Computed values

[DFT-PBEsol] InNiO3 [Pnma], (100) surface, 10.6 Å film: density of states within about 0.2 eV of the Fermi level = 0.351 states/eV per atom, spin polarisation near the Fermi level = -18.52 %